First-principles data

Cd3MgTe4 in Pm-3m by rSCAN => density of states within about 0.2 eV of the Fermi energy 0.419 states/eV per atom
Ta2TiHfSi8 in P2 by DFT (PBEsol) => E_f -0.60 eV per atom
ZnAl5Y4 in Amm2, +1% uniaxial strain along [100] by OFR2 => computed E_gap 0.00 eV
InAlPBi in P3m1 by SCAN+rVV10 => volume 27.8 Å³/atom
KLaZrSnO6 in I-4, -2% biaxial strain in the (110) plane by CHGNet 0.3.0 (machine-learned potential) => volume 13.7 Å³/atom
Cu2Mn in Cmcm by mBEEF (remark: doubtful: it includes the strain energy of another functional's geometry) => E_f -0.05 eV per atom
In3ScSr2O8 in R-3m by DFT (PBEsol) => computed smallest valence-to-conduction band gap at the same k-point 2.084 eV
Cd3Y in Cmcm, at 2 GPa by DFT (r2SCAN) => density of states within about 0.2 eV of the Fermi energy 0.508 states/eV per atom
Al2K2S3Te in C2 by DFT (PBEsol) => effective mass of electrons 0.29 m_0
GaAu2Mg in Fm-3m by DFT (PBEsol) => E_f -0.39 eV per atom
ScHfTaO6 in P-31c by SevenNet-0 (machine-learned potential) (remark: without LO-TO splitting) => highest phonon wavenumber at q = 0 (without LO–TO splitting) 676 cm^-1
Zn4Hg3Te7 in R3m, R3m order with 14% unlike pairs by DFT-LDA (remark: doubtful: it includes the strain energy of another functional's geometry) => energy difference ΔE with respect to the R3m arrangement having 43% dissimilar-atom pairs 1.122 meV/atom
Fe8Co3Pt2Ni3 in Amm2, -0.8% biaxial strain in the (100) plane by DFT (PBEsol) => volume 11.4 Å³/atom
La5ZnPb3 in P63/mcm, +1.6% biaxial strain in the (0001) plane, other dimensions held by PET-OMAD-S (machine-learned potential) => energy difference ΔE with respect to the unstrained lattice 5.492 meV/atom, average of the two in-plane principal stresses (tension taken as positive) 1.737 GPa
Ir5NiCr2 in I4/mmm by DFT (r2SCAN) => E_f -0.17 eV per atom
LuCd2SbO6 in C2/m by MACE-MPA-0 (machine-learned potential) => K_0 147 GPa
Co3Ti3GeSi2 in P-6, +3% uniaxial strain along [0001], other dimensions held by TPSS => density of states within about 0.2 eV of the Fermi energy 0.701 states/eV per atom
C6Br4O6Ru2 in C2/m by HSE06+D3 (remark: doubtful) => effective mass of electrons 3.36 m_0
Al2Ga3As4Sb in Cm, on the lattice of Ga3Al2P4Sb by DFT (r2SCAN) => effective mass of electrons 0.33 m_0
GaAl3Co4 in P4/mmm, at 10 GPa by HSEsol => density of states within about 0.2 eV of the Fermi energy 0.203 states/eV per atom
HgCd3S4 in R3m by DFT (PBEsol) => directional harmonic mean hole mass ⟨1/m_h*⟩⁻¹ 0.173 m_0
Sc4Pb2BaO9 in R-3m by AM05 (remark: doubtful: it includes the strain energy of another functional's geometry) => E_f -2.77 eV per atom
Sn3SeTe2 in P-3m1, +1% uniaxial strain along [0001] by DFT (PBEsol) => softest optical mode frequency at q = 0 (negative if unstable) 25.55 cm^-1
CsYbBr3 in Pm-3m by WC => Hill-averaged shear modulus G_H 12.26 GPa, Hill-averaged Young's modulus 31.84 GPa, C11 58.69 GPa, C12 10.27 GPa, C44 7.48 GPa, Poisson's ratio (Voigt–Reuss–Hill average) 0.299